Simulation summary

Within rVV10, ordered HgS0.75Te0.25 in Cm (remark: doubtful: it includes the strain energy of another functional's geometry) is found to have a formation enthalpy of -0.09 eV atom⁻¹.
Ir2GeSb in Pmc21 was studied in GGA-PBEsol, where its formation enthalpy equals -0.25 eV atom⁻¹.
Within rVV10, Mg2Ga2S2Se3 in P-3m1 is found to have a formation enthalpy of -1.00 eV atom⁻¹.
ordered PbSi1.5Ge2.5 in R3m was studied in MS2 (remark: doubtful: it includes the strain energy of another functional's geometry), where its formation enthalpy equals 0.25 eV atom⁻¹.
Within HSE, Ir2RhNi in I-4m2 is found to have a formation enthalpy of 0.05 eV atom⁻¹.
Mg2CoZn2Cu in C2/m was studied in GGA-PBEsol, where its formation enthalpy equals -0.14 eV atom⁻¹.
Ag2Sb in Fm-3m was studied in r²SCAN, where its formation enthalpy equals 0.12 eV atom⁻¹.
Within HSE, ordered In0.8Al0.2N in I-4m2 is found to have a formation enthalpy of -0.18 eV atom⁻¹.
Within PET-MAD-S 1.6+D3(BJ) (machine-learned potential), LiAlS2 in I-42d is found to have a formation enthalpy of -1.55 eV atom⁻¹.
Within PET-OMAD-S (machine-learned potential), Ba2Zn3Si in P-6m2 is found to have a formation enthalpy of -0.27 eV atom⁻¹.
defect stannite ZnGa2Se4 was studied in PET-MAD-S 1.6 (machine-learned potential), where its formation enthalpy equals -0.77 eV atom⁻¹.
Within PET-OMat-S (machine-learned potential), Zn3CdSSe2Te in P1 is found to have a formation enthalpy of -0.63 eV atom⁻¹.
In2Ga3AsBi4 in Imm2 was studied in LDA (remark: doubtful: it includes the strain energy of another functional's geometry), where its formation enthalpy equals 0.00 eV atom⁻¹.
BaCuSeF in P4/nmm was studied in r²SCAN, where its formation enthalpy equals -2.27 eV atom⁻¹.
K2CdSnS4 in C2 was studied in GGA-PBEsol, where its formation enthalpy equals -0.87 eV atom⁻¹.
Within MACE-MPA-0 (machine-learned potential), In3SbTe2 in I4/mmm is found to have a formation enthalpy of -0.23 eV atom⁻¹.
Within BLYP, V2SiMoC4 in P3m1 (remark: doubtful: it includes the strain energy of another functional's geometry) is found to have a formation enthalpy of 0.03 eV atom⁻¹.
Ta2RhNiCu2Al2 in P-4m2 was studied in r²SCAN, where its formation enthalpy equals -0.38 eV atom⁻¹.
Sr2AuP in R3m was studied in r²SCAN, where its formation enthalpy equals -1.01 eV atom⁻¹.
Within r²SCAN, LaNiSiN in P4/nmm is found to have a formation enthalpy of -1.20 eV atom⁻¹.
HfZr3C2N2 in Cmmm was studied in HSE, where its formation enthalpy equals -1.50 eV atom⁻¹.
FeMg2 in Cmcm was studied in SevenNet-0 (machine-learned potential), where its formation enthalpy equals 0.23 eV atom⁻¹.
Cs2RbIrH6 in Fm-3m was studied in GGA-PBEsol, where its formation enthalpy equals -0.39 eV atom⁻¹.
Within GGA-PBEsol, Ti2V2CN3 in Cmmm is found to have a formation enthalpy of -1.37 eV atom⁻¹.